compound & space group & method & remark & energy of mixing from HfSiO4 and HfZrO4 in the I41/a structure [meV/atom] \\
\hline
Hf$_2$ZrSiO$_8$ & I$\bar{4}$, #82 & rev-vdW-DF2 & doubtful: it includes the strain energy of another functional's geometry & -0.257 \\